Task: estimate the r2SCAN meta-GGA result for O_i point defect near the interface of a-HfO$_2$ on a-In$_2$O$_3$ (1.1 Å into the amorphous In2O3 from interface 2, bonded to 2 In + 1 O at charge +2, bonded to 1 Hf + 3 In at charge -2) (remark: one site in one model; the glass itself may hold the carrier; includes a wider rearrangement of the stack; the defect moves or rebonds away from this site; not converged with the cell's size; the same calculation in HSE06 missed its lab check).
Answer: E$_t$ − E$_v$ (0/-2), a-In$_2$O$_3$ 1.02 eV